DFT results

crystal  system  method  residual N vacancy count  residual O vacancy count  residual Si vacancy count  number of displaced atoms remaining (interstitial, off-site or antisite)  number of replacement atoms (excluding antisites)  final distance of the primary recoil atom from its original lattice site [Å]
disilicon dinitride oxide (Si2N2O)  Si primary knock-on atom (PKA), sinoite structure, axes c < b < a, bonded to 3 N and 1 O, 200-atom cell at 0 K, kicked along [0.4 -1 0.14], 32° from pointing at a bonded neighbour, on a line that passes 0.5 Å from the Si atom 3.0 Å ahead, one trajectory after a recoil of 56.3 eV  r2SCAN molecular dynamics  0.00  0.00  0.00  3  0.00  1.2